DFT results

Au6Pd5Zr (space group Immm, orthorhombic) by r²SCAN -> ħω_p 3.94 eV, rms band velocity at the Fermi level 4.97 ×10⁵ m/s, λ × ρ0 16.8 ×10⁻¹⁶ Ω m², plasma frequency along the direction where it is lowest 3.75 eV, Drude plasma energy (maximum over directions) 4.22 eV, resistivity scaling figure of merit ρλ for the best axis 14.7 ×10⁻¹⁶ Ω m²
Eu2CeSi4 (space group Immm, orthorhombic) by r²SCAN -> ħω_p 2.22 eV, rms band velocity at the Fermi level 2.59 ×10⁵ m/s, λ × ρ0 28.4 ×10⁻¹⁶ Ω m², plasma frequency along the direction where it is lowest 1.59 eV, Drude plasma energy (maximum over directions) 2.96 eV, resistivity scaling figure of merit ρλ for the best axis 16.8 ×10⁻¹⁶ Ω m²
In3Au2Hf3 (space group P-62m, hexagonal) by r²SCAN -> ħω_p 3.15 eV, rms band velocity at the Fermi level 3.79 ×10⁵ m/s, λ × ρ0 20.1 ×10⁻¹⁶ Ω m², plasma frequency along the direction where it is lowest 2.56 eV, Drude plasma energy (maximum over directions) 4.08 eV, resistivity scaling figure of merit ρλ for the best axis 11.9 ×10⁻¹⁶ Ω m²
InRh2Sc3 (space group P4/mmm, tetragonal) by r²SCAN -> ħω_p 3.92 eV, rms band velocity at the Fermi level 5.01 ×10⁵ m/s, λ × ρ0 17.5 ×10⁻¹⁶ Ω m², plasma frequency along the direction where it is lowest 3.41 eV, Drude plasma energy (maximum over directions) 4.79 eV, resistivity scaling figure of merit ρλ for the best axis 12.6 ×10⁻¹⁶ Ω m²
Th3Ce5N8 (space group R-3m, rhombohedral) by r²SCAN -> ħω_p 3.61 eV, rms band velocity at the Fermi level 3.38 ×10⁵ m/s, λ × ρ0 18.7 ×10⁻¹⁶ Ω m², plasma frequency along the direction where it is lowest 3.55 eV, Drude plasma energy (maximum over directions) 3.74 eV, resistivity scaling figure of merit ρλ for the best axis 17.7 ×10⁻¹⁶ Ω m²
GaIr5Ti4 (space group P4/mmm, tetragonal) by r²SCAN -> ħω_p 5.16 eV, rms band velocity at the Fermi level 4.51 ×10⁵ m/s, λ × ρ0 9.43 ×10⁻¹⁶ Ω m², plasma frequency along the direction where it is lowest 5.08 eV, Drude plasma energy (maximum over directions) 5.31 eV, resistivity scaling figure of merit ρλ for the best axis 9.17 ×10⁻¹⁶ Ω m²
Ag2Cs2Br5 (space group P4/mmm, tetragonal) by r2SCAN+rVV10 -> ħω_p 2.19 eV, rms band velocity at the Fermi level 5.63 ×10⁵ m/s, λ × ρ0 62.6 ×10⁻¹⁶ Ω m², plasma frequency along the direction where it is lowest 0.17 eV, Drude plasma energy (maximum over directions) 2.68 eV, resistivity scaling figure of merit ρλ for the best axis 42.1 ×10⁻¹⁶ Ω m²
Y4ScIn3 (space group R-3m) by r²SCAN -> ħω_p 1.39 eV, rms band velocity at the Fermi level 1.65 ×10⁵ m/s, λ × ρ0 46.7 ×10⁻¹⁶ Ω m², plasma frequency along the direction where it is lowest 1.24 eV, Drude plasma energy (maximum over directions) 1.45 eV, resistivity scaling figure of merit ρλ for the best axis 42.8 ×10⁻¹⁶ Ω m²